| Crystal | Space group | measured | Functional | Theoretical bandgap [eV] |
|---|---|---|---|---|
| In₂Al₂As₃P | Pmm2 | - | GW (G0W0@r²SCAN) | 1.79 |
| PdCu3 | Pmm2 | PdCu3 (Fm-3m): band gap 0 eV (a metal, no gap) | HISS | 0.00 |